First-principles data

According to CHGNet 0.3.0 (machine-learned potential), RhBa3C3N3 in P63/m, hexagonal (at 8 GPa) has a V/N of 17.7 Å^3/atom.
According to PBEsol, Ir10TiTa in Pmmm, orthorhombic (-2% biaxial strain in the (001) plane) has a V/N of 14.0 Å^3/atom.
According to optB88-vdW, BiTi in P63/mmc, hexagonal (started as NiAs type) (remark: doubtful: it includes the strain energy of another functional's geometry) has a ΔE relative to the CsCl-type structure of -219.0 meV per atom.
At the PBEsol level, Ta4HfN4 in I4/m, tetragonal shows a V/N of 11.5 Å^3/atom.
At the r²SCAN level, GaCoFeRu in P42/mmc, tetragonal shows a V/N of 12.5 Å^3/atom.
According to HSE06, VCsCl6 in C2/m, monoclinic has a calculated bandgap energy of 2.06 eV.
At the vdW-DF level, AgTi7 in Fm-3m shows a V/N of 17.9 Å^3/atom.
According to PBEsol, magnesium pyroarsenate in P-1, triclinic has an optical absorption threshold at 10 per micron of 4.379 eV, a power reflection coefficient at 589 nm of 9.830 %, an index of refraction at 589 nm of 1.913, an absorption index k at 589 nm of 0.000, an index of refraction at 193 nm of 1.939 and an absorption index k at 193 nm of 0.402.
At the PBEsol+SOC level, BiTe in Fm-3m (-0.75% biaxial strain in the (001) plane) shows a density of states within about 0.2 eV of the Fermi energy of 0.561 states/eV per atom and a mean carrier speed at the Fermi energy of 10.65 10⁵ m/s.
Experiment gives MgTe (P63mc) a band gap of 3.49 eV (β, wurtzite, direct). At the HSE03 level, wurtzite magnesium telluride in P63mc, hexagonal shows a calculated Eg^dir of 3.112 eV and a hole conductivity effective mass (directional harmonic mean) of 0.471 m₀.
At the PET-MAD-S 1.6 (machine-learned potential) level, MgPd5Ag2 in I4/mmm shows a formation energy from the elements of -0.26 eV atom⁻¹.
At the r²SCAN+D3(BJ) level, ZnCaAsI in R-3m, rhombohedral shows a formation energy from the elements of -1.27 eV atom⁻¹.
At the SevenNet-l3i5 (machine-learned potential) level, Sc4C3 in I-43d (-0.8% biaxial strain in the (110) plane) shows a V/N of 13.4 Å^3/atom.
At the r²SCAN level, Ru2Pt2PdMn2Ni in C2/m (remark: doubtful) shows a total magnetic moment per atom of 0.83 μ_B/atom.
According to MS-PBEl, MoNb3Hf2N6 in Amm2, orthorhombic (-3% biaxial strain in the (001) plane) has a calculated bandgap energy of 0.00 eV.
According to TM, YCa2S3 in P-3m1, trigonal has a formation energy from the elements of -2.24 eV atom⁻¹.
According to optB86b-vdW, PtMo3B4 in Pmmm, orthorhombic (remark: doubtful: it includes the strain energy of another functional's geometry) has a formation energy from the elements of -0.36 eV atom⁻¹.
At the PBEsol level, FeLaSi3 in I4mm, tetragonal (-4.5% uniaxial strain along [110], other dimensions held) shows a density of states within about 0.2 eV of the Fermi energy of 0.435 states/eV per atom, a strain-induced change in total energy of 25.77 meV per atom and a σ (uniaxial, tension positive) of -11.53 GPa.
At the optPBE-vdW level, Cu5Ir2 in R-3m, rhombohedral (on the lattice of Co2Cu5) shows a calculated bandgap energy of 0.00 eV.
At the HSE06 level, Zr4MgSr3O12 in P-42m, tetragonal shows a formation energy from the elements of -3.31 eV atom⁻¹.
According to r²SCAN-L, Ni6PdPt2Fe3 in Pmm2, orthorhombic has a density of states within about 0.4 eV of the Fermi energy of 0.819 states/eV per atom, a spin polarisation near the Fermi level of -61.92 % and a largest local magnetic moment (spin contribution) of 3.103 μ_B.
According to HSE06, PtFe2 in P-3m1, trigonal has a calculated bandgap energy of 0.00 eV.
At the r²SCAN+rVV10 level, FeMnSr3O7 in I4mm, tetragonal shows a density of states within about 0.4 eV of the Fermi energy of 0.105 states/eV per atom, a spin polarisation near the Fermi level of 53.41 % and a largest local magnetic moment (spin contribution) of 3.143 μ_B.
According to PBEsol, Y2ZnMnO6 in C2/m (spins alternating (001) planes) has a V/N of 10.9 Å^3/atom.